## indium molybdenum oxide In3MoO7 (P21)
r2SCAN+U, with HSE06's ε∞ results
max. Gamma-point phonon frequency (incl. LO/TO splitting): 907 cm-1
largest principal refractive index: 2.31